At the PBE+D3 level, the (111) surface of Ag (Fm-3m) (4.7 Å film) (remark: doubtful) shows a density of states within about 0.2 eV of the Fermi level of 0.294 states/eV per atom.

According to DFT-PBEsol, a (101̄0)-oriented surface of NbTiBa₂S₆ (#164) (5.8 Å thick film) has a density of states within about 0.2 eV of the Fermi level of 0.102 states/eV per atom.

According to AM05, a (112̄0)-oriented surface of PtNi (#187) (5.4 Å thick film) has a density of states within about 0.2 eV of the Fermi level of 1.942 states/eV per atom, a spin polarisation near the Fermi level of -64.43 % and a largest spin moment on one atom of 0.858 μB.

At the DFT (LDA) level, TiS₂ (#164) shows a density of states within about 0.2 eV of the Fermi level of 0.215 states/eV per atom and a mean Fermi velocity of 3.602 10⁵ m/s.